Simulation summary

clean Si(001)-2×1, strained by +1.5% in its plane, reaction Si2H6(g) → SiH3* + SiH3* (dissociative adsorption; the two halves go to the two atoms of one dimer) at whichever two nearby dimer atoms give the lowest path (bare Si and bare Si), 2.44 nm² cell | transition-state theory on RPBE//r2SCAN+rVV10 (remark: r2SCAN+rVV10 missed its lab check on barriers; a lower path may exist) | log10 of the rate of crossing the barrier in s⁻¹ (from the gas at 1 Torr, per free site, 400 °C): -3.5 | log10 of the rate of crossing the barrier in s⁻¹ (from the gas at 1 Torr, per free site, 600 °C): -2.3 | log10 of the rate of crossing the barrier in s⁻¹ (from the gas at 1 Torr, per free site, 800 °C): -1.4 | log10 of the rate of crossing the barrier in s⁻¹ (from the gas at 1 Torr, per free site, 1000 °C): -0.8